DFT results

ωB97M-V//r²SCAN+rVV10 gives the reaction O-H* + SiMe3(NMe2) → O-SiMe3* + HNMe2 (first ligand exchange) on hydroxylated monoclinic HfO2(-111) surface with terminal and bridging OH densities of 2.3 and 2.3 nm⁻², respectively (surface supercell of 1.31 nm²) (remark: not checked against measurements; other bonds change too) a reaction energy ΔE, separated reactants → separated products of -1.17 eV, an E(adsorbed products) − E(separated reactants), before desorption of -1.60 eV and a desorption energy of the gaseous product of 0.42 eV. optB88-vdW//rev-vdW-DF2 gives the formation of MoO* and OH* from MoO(OH)* on (10-11)-oriented hexagonal MoSi2 with a terminating Si layer (remark: this method puts whole depositions too far uphill) a ΔEr (each adsorbed species calculated separately) of 0.24 eV. optB88-vdW//r²SCAN+rVV10 predicts that the reaction HfCl4 → HfCl3* + Cl* at a full inhibitor layer of aniline (bound by aniline → C6H6N* + ½ H2; 4.5 per nm²) on clean (100) surface of TiN (supercell area of 1.78 nm²) (remark: not checked against measurements; other bonds change too; the inhibitors move aside, over an unknown barrier) has a ΔE_rxn (separated reactants → adsorbed products) of -1.01 eV. ωB97M-V//r²SCAN+rVV10 gives the reaction O-H* + Ru(PhEt)(Et-chd) → O-Ru(PhEt)(Et-chd·H)* (Ru(PhEt)(Et-chd) = (1-ethyl-1,4-cyclohexadiene)(ethylbenzene)ruthenium) on hydroxylated monoclinic ZrO2 (-111) surface with a bridging OH density of 4.5 nm⁻² (supercell area of 1.33 nm²) (remark: not checked against measurements) a ΔE_rxn (separated reactants → adsorbed products) of -0.40 eV. ωB97M-V//r²SCAN+rVV10 predicts that the reaction O-[C4H12NSi]* + Hf(OiPr)4 → O-Hf(OiPr)3* + [C4H12NSi]OiPr (Hf(OiPr)4 = tetraisopropoxohafnium) at a full inhibitor layer of bis(dimethylamino)dimethylsilane (bound by SiMe2(NMe2)2 + H* → SiC4H12N* + C2H7N; 2.1 per nm²), less one molecule per cell, on amorphous SiO2 surface bearing 4.1 OH groups per nm² (supercell area of 1.45 nm²) (remark: not checked against measurements; one patch of a glass that a learned potential made; the reference layer relaxed to a lower form; the slab has a lower form) has a ΔE_rxn (separated reactants → adsorbed products) of -1.18 eV and an overall reaction energy, separated reactants to separated products of -0.02 eV. rev-vdW-DF2 gives the reaction CH3C* → CH2C* + H* on Al/Ir-terminated IrAl(110) (remark: not checked against measurements) a ΔEr (each adsorbed species calculated separately) of 0.03 eV. optB88-vdW//rev-vdW-DF2 predicts that the surface reaction CH3OH* → CH2OH* + H* on the Si-terminated MnP-type RhSi(011) surface (axes b < a < c) (remark: not checked against measurements) has a ΔEr (each adsorbed species calculated separately) of 0.25 eV. optB88-vdW//rev-vdW-DF2 gives SiClI2* → SiClI* + I* on the Si-terminated Mo3Si(110) surface (remark: not checked against measurements) a ΔEr (each adsorbed species calculated separately) of 0.10 eV. rev-vdW-DF2//r²SCAN+rVV10 predicts that the etch step *Ru + *Br → RuBr(g) (the Ru is an adatom, and takes Br from the terrace) on Ru(0001) with 1.0 Br per nm² on its terrace (1.01 nm² cell) (remark: not checked against measurements; a structure isn't fully relaxed; its electronic state is in doubt) has a ΔE_rxn before desorption of the products of 0.38 eV. optB88-vdW//rev-vdW-DF2 predicts that the reaction MoHCp(CO)3* → MoH(cyclo[CCHCHCHCH])(CO)3* + H* on Mo(110) (remark: this method puts whole depositions too far uphill) has a ΔEr (each adsorbed species calculated separately) of 0.06 eV. RPBE//rev-vdW-DF2 gives the reaction acac* → CH3C(O)CHC(CH2)O* + H* on Rh(211) (acac: acetylacetonate) (remark: not checked against measurements) a ΔEr (each adsorbed species calculated separately) of 0.04 eV. rev-vdW-DF2 gives the reaction AlH2(N(CH3)3)* → AlH(N(CH3)3)* + H* on Al-terminated Al3Ta(110) (remark: this method puts whole depositions too far uphill) a ΔEr (each adsorbed species calculated separately) of 0.62 eV. ωB97M-V//r²SCAN+rVV10 predicts that the reaction N-H* + Hf(NMe2)4 → N-Hf(NMe2)3* + HNMe2 (Hf(NMe2)4 = tetrakis(dimethylamido)hafnium) on AlN(0001) with every outermost Al atom capped, 75% by NH2 and 25% by NH3 (supercell area of 1.00 nm²) (remark: not checked against measurements; includes a surface proton's move; the polar slab has an unscreened field) has an overall reaction energy, separated reactants to separated products of -1.63 eV. rev-vdW-DF2//r²SCAN+rVV10 predicts that the reaction Ru(tmm)(CO)3 → C7H5O3Ru* + H* (by C-H scission; Ru(tmm)(CO)3 = tricarbonyl(trimethylenemethane)ruthenium) at a full inhibitor layer of aniline (bound by aniline → aniline*; 1.8 per nm²) on bare Pt(111) (1.67 nm² cell) (remark: not checked against measurements; no path to this product was searched; the inhibitors move aside, over an unknown barrier) has a ΔE_rxn (separated reactants → adsorbed products) of -1.59 eV. r²SCAN+rVV10//rev-vdW-DF2 gives the surface reaction SiClN(C(CH3)(NCH3))(CH3)(ads) → Me-amd(ads) + SiCl(ads) on NiSi(111) (Ni/Si termination) (Me-amd: N,N'-dimethylacetamidinate) (remark: not checked against measurements) a ΔEr (each adsorbed species calculated separately) of -1.00 eV. optB88-vdW//rev-vdW-DF2 predicts that the reaction CH3NH2* → CH2NH2* + H* on Ni-terminated δ-Ni2Si(100) (axes b < a < c) (remark: not checked against measurements) has a ΔEr (each adsorbed species calculated separately) of 0.64 eV.